Formula  Space group  Case  Method  Remark  ΔE$_{sub}$ [eV]
Mg$_2$LaNbN$_4$  Pmn2$_1$  barium replacing lanthanum (BaLa), 1-in-4 replacement  SevenNet-l3i5 (machine-learned potential)  -  2.6
Ge$_2$N$_2$O  Cm  cadmium replacing germanium (CdGe), 1-in-12 replacement  mBEEF  doubtful: it includes the strain energy of another functional's geometry  5.7
Ba$_2$InGa$_3$Ge$_4$  P-4m2  zinc replacing indium (ZnIn), 1-in-4 replacement  PBEsol  doubtful  -0.3
Hf3Ge2  P4/mbm  V substituting for Ge, 1 in 12  PBEsol  -  2.7